First-principles data

| compound | space group | system | functional | result |
|---|---|---|---|---|
| Mg4Ge2Te3 | P63/mmc | - | r2SCAN+rVV10 | volume 23.9 Å³ per atom |
| K2Cd3Te4 | P-3m1 | point defect Vac_Cd (q = 0), Cd-rich regime | r2SCAN+rVV10 | formation energy 2.09 eV |
| Pb3HgRu4O14 | Pmna | - | r2SCAN | formation energy -1.14 eV per atom |
| DyPaO4 | P42/mmc | - | r2SCAN | shear modulus 92 GPa; Young's modulus 241 GPa |